With PBE, we obtain for monoclinic Cu₂NiSn (space group Pm) (-1% [100] uniaxial strain) a computed band gap of 0.00 eV. Calculations on orthorhombic KCrVO₅ (space group Pmn2₁) with PBE+U yield a magnetic moment of 0.25 μB/atom.